Simulation summary

CH2C(O)CHCCCH* fragmentation step giving CH2C(O)CHCC* + CH* on an Rh(100) slab
functional: rev-vdW-DF2
C–C distance at the transition state (breaking bond): 1.85 angstrom
absolute value of the transition-state imaginary frequency, frozen slab: 406 1/cm
transition-state net Bader charge of the adsorbate: -1.08 e
ZPE correction to the forward barrier: -0.05 eV